According to r²SCAN, hexagonal BaGaIr in P6_3/mmc, #194 has a closest Ir–Ga contact distance of 2.47 Å and a closest Ba–Ir contact distance of 3.48 Å.

According to r²SCAN, monoclinic As7GeZr4 in Pm, #6 has a closest Ge–As contact distance of 2.56 Å, a shortest As–As distance of 2.58 Å, a closest Zr–As contact distance of 2.78 Å and a closest Zr–Ge contact distance of 2.80 Å.